First-principles data

[vdW-DF3-opt2] hcp Co (#194): net magnetization = 1.57 Bohr magnetons per atom; vs measured: saturation moment per atom = 1.72 μB (extrapolated to 0 K)
[PBE+U] pyrite-type MnTe2 (#205): ΔE_f = -0.36 eV/atom; vs measured: formation enthalpy = -123.4 kJ/mol (cubic, 298 K)